LiNa3O2 (Ibam)
functional: PBE
effective mass of electrons: 0.26 m_0

monoclinic ordered In2Sn0.5Ge0.5SiO7 (Cm)
functional: LDA
effective mass of electrons: 0.29 m_0

tetragonal ordered Ba1.5Sr0.5CaMoO6 (P-4m2)
functional: TASK
remark: doubtful: the result may have an error that comes from the set-up or the analysis
effective mass of electrons: 1.05 m_0

rhombohedral CrSiTe3 (R-3), sheet, 1-layer slab
functional: PBE+D3(BJ)
effective mass of electrons: 0.59 m_0

orthorhombic Li4C2P3N (Amm2)
functional: LDA
remark: doubtful
effective mass of electrons: 0.13 m_0

orthorhombic Ir2Ca2S5O (Amm2)
functional: PBE
remark: doubtful: the gap is so narrow that the bands may be inverted
effective mass of electrons: 0.60 m_0

tetragonal NbScSrBaO6 (P4/nmm)
functional: PBE
remark: doubtful
effective mass of electrons: 0.44 m_0

tetragonal Ti4LaPb2NaO12 (P-42m)
functional: PBE
effective mass of electrons: 0.69 m_0

orthorhombic ordered Hf0.75Ti0.25O2 (Immm)
functional: PBEsol
remark: doubtful
effective mass of electrons: 1.45 m_0

Na6Li2HfO6 (P1)
functional: PBEsol
effective mass of electrons: 0.43 m_0

monoclinic PtHfS2Se2 (Pm)
functional: LDA (VWN)
effective mass of electrons: 0.52 m_0

orthorhombic ordered GeTe0.5Se0.5 (Pmc2_1), sheet, number of layers: 3
functional: vdW-DF-cx
remark: doubtful
effective mass of electrons: 0.17 m_0

Be10ZnCdO12 (P1)
functional: optB88-vdW
remark: doubtful: the cell isn't fully relaxed
effective mass of electrons: 0.58 m_0

monoclinic ordered Cs1.5K0.5PbO3 (Pm)
functional: LDA
effective mass of electrons: 0.43 m_0

HfZr2TiS4O4 (C2)
functional: WC
remark: doubtful
effective mass of electrons: 0.54 m_0

orthorhombic Si2GeO6 (C222)
functional: PBEsol
effective mass of electrons: 0.54 m_0

SnGeS2Se2 (C2)
functional: LDA
effective mass of electrons: 0.25 m_0

monoclinic ordered Y2In2Al0.5Ga0.5N5 (P2/m)
functional: PBEsol
effective mass of electrons: 0.17 m_0

cubic Rb2S
functional: PBEsol
effective mass of electrons: 0.33 m_0

rhombohedral RbCsSBr3I3 (R3m)
functional: PBE
remark: doubtful
effective mass of electrons: 0.27 m_0

monoclinic BiSbSeTe2 (C2/m), sheet, number of layers: 2
functional: PBE+D3
effective mass of electrons: 0.09 m_0

tetragonal K2Na2HCl3 (I4/mmm)
functional: PBEsol
effective mass of electrons: 1.39 m_0

orthorhombic InScYN3 (Imm2)
functional: PBEsol
effective mass of electrons: 0.38 m_0

Sn3GeS4Se4 (P3m1), sheet, 1 layer
functional: GLLB-SC
effective mass of electrons: 0.40 m_0